{"compound": "SrLaNiO4(100) surface", "space_group": "I4mm, No. 107", "system": "9.5 Å thick layer", "method": "DFT-r2SCAN", "density of states within about 0.2 eV of the Fermi level [states/eV per atom]": 0.163, "largest spin moment on one atom [μB]": 1.306}
{"compound": "Fe2Pt3(010) surface", "space_group": "Fdd2, No. 43", "system": "9.7 Å thick layer", "method": "DFT-r2SCAN", "remark": "doubtful: the cells may differ in a second way, such as a distortion that only some of them made, so their differences needn't come from the stated change", "density of states within about 0.2 eV of the Fermi level [states/eV per atom]": 0.738, "spin polarisation near the Fermi level [%]": -59.25, "largest spin moment on one atom [μB]": 3.343}